According to GGA-PBE, SrCaTi$_2$O$_6$ (space group Cmcm) (+1% biaxial strain in the (001) plane) (remark: doubtful) has a CBM effective mass of 0.70 m0.
At the PET-OMAD-S (machine-learned potential) level, Sn$_2$Si$_4$CGe$_5$ (space group P1) shows a Voigt–Reuss–Hill shear modulus of 41.00 GPa, a Young's modulus (Voigt–Reuss–Hill average) of 103.7 GPa, an isotropic Poisson ratio (VRH) of 0.264, a hardness (Vickers, empirical estimate) of 6.192 GPa, a polycrystalline longitudinal elastic wave velocity v$_l$ of 5.191 km s⁻¹ and a S-wave velocity of the polycrystalline material of 2.938 km s⁻¹.
According to WC, NaAuC$_2$N$_2$ (space group R$\bar{3}$) (-0.5% biaxial strain in the (0001) plane) has a theoretical energy gap of 1.3 eV.
According to GGA-PBEsol, Ti$_2$Si$_3$C$_5$ (space group P3m1) (-0.5% uniaxial strain along [0001]) (remark: doubtful) has a direction-averaged optical dielectric constant of 11.73 and an orientationally averaged refractive index in the long-wavelength limit of 3.425.
According to PET-OMAD-S+D3(BJ) (machine-learned potential), InGa$_3$Se$_2$S$_2$ (space group P3m1) has an atomic volume of 23 Å³/atom.
According to PET-OMat-S (machine-learned potential), Pt$_2$Al$_3$ (space group P6$_3$/mmc) has an atomic volume of 17 Å³/atom.
At the GGA-PBEsol level, Ba2RuSnO6 (space group P4/mmm) shows a heat of formation of -2.1 eV/atom.
According to GGA-PBE, rock salt ZnO (started as rocksalt) has a heat of formation of -1.3 eV/atom. In the lab, ZnO (P63mc) shows a formation enthalpy of -350.46 kJ/mol (single crystal, 298.15 K, calorimetry).